ωB97X-D3(BJ) gives the gas-phase ligand exchange Zn(C2H5)2 + Al(N(CH3)2)3 → Zn(N(CH3)2)(C2H5) + Al(N(CH3)2)2(C2H5) a Zn-N distance (new bond in the first product) of 1.82 Å, a Zn-N Mayer bond order (new bond in the first product) of 0.98, a Hirshfeld charge on the Zn in the first product of 0.50 e, a Al-C distance (new bond in the second product) of 1.96 Å, a Al-C Mayer bond order (new bond in the second product) of 1.06 and a Hirshfeld charge on the Al in the second product of 0.56 e.